At the r²SCAN level, HfN3Zr2 [P-3m1] (-2.4% uniaxial strain along [11-20]) shows a lattice constant a of 3.216 Å, a cell length c of 15.99 Å, a density of 9.482 g/cc, a mean NN distance of 2.250 Å, a shortest Hf–X distance (X in the first shell) of 2.219 Å and a maximum first-shell Hf–neighbour separation r_max of 2.251 Å.

At the DFT-LDA level, CrS2 [Fd-3m] (+3% biaxial strain in the (001) plane) shows a density of states within about 0.4 eV of the Fermi energy of 0.683 states/eV per atom, a spin polarization P close to the Fermi level of 77.74 % and a maximum local spin moment of 2.486 μB.

According to RPBE, Co2FeSi [Fm-3m] (remark: without LO-TO splitting) has a highest-frequency Γ mode without LO–TO splitting of 303 cm^-1.

At the GGA-PBE level, BrH5Rb2Sn2 [P4/mmm] shows a formation energy per atom of -0.13 eV/atom.

At the rev-vdW-DF2 level, AlB3N4 [Pmm2] (at 1.5 GPa) shows a lattice constant a of 2.625 Å, a b-axis lattice constant of 6.049 Å, a cell length c of 9.375 Å, a density of 2.576 g/cc and a mean NN distance of 1.479 Å.

At the GGA-PBE level, Fe2Re [P63/mmc] shows a formation energy per atom of -0.01 eV/atom.

According to PBE+D3(BJ), HfPtSe4 [P2/m] (remark: without LO-TO splitting) has a highest-frequency Γ mode without LO–TO splitting of 223 cm^-1.

According to PW91, Heusler MgNi2Sn has a computed bandgap energy of 0.00 eV.

At the GGA-PBEsol level, Ca2HfZrO6 [Fm-3m] (on the lattice of Pb2HfZrO6) shows a computed E_g^dir of 3.402 eV.

At the GGA-PBEsol level, SeSn3Te2 [P-3m1] (-1.5% biaxial strain in the (0001) plane) shows a min. optical phonon freq. at Γ (imag. as negative) of 33.81 cm^-1.

At the PW91 level, Ge6STe5 [P1] shows a direction-averaged hole mass m_h (harmonic mean) of 0.159 m_0.

At the r2SCAN+D3(BJ) level, AsBrCdHg [P3m1] shows a density of states within about 0.2 eV of the Fermi energy of 0.114 states/eV per atom.